Computed values

With r²SCAN, we obtain for cubic CuMoNbZr (F-43m, no. 216) a room-temperature resistivity of 29 μΩ cm.